{"compound": "H3O⁺-mediated hydrolytic rupture of the Hf–N bond of the oxidized hafnium nitride surface model HfF3-NHHf(OH)3 in aqueous acid", "system": "3 more waters included explicitly, 1 mol dm⁻³ etchant, proceeds by hydrolysis", "method": "ωB97M-V/C-PCM//B3LYP-D4", "remark": "this method missed its lab check; the metal has fewer neighbors than in many solids, so may react far more easily than its film; the metal may hold too few waters; ωB97M-V's barriers on metals are below measured ones; forms with a further bridge, which can be much lower, were left out", "ΔG‡(25 °C, largest rise from reactants or any earlier minimum) [kJ/mol]": 83.6, "log10(k_Eyring/s⁻¹) per bond at 25 °C with 1 mol/L etchant": -1.8}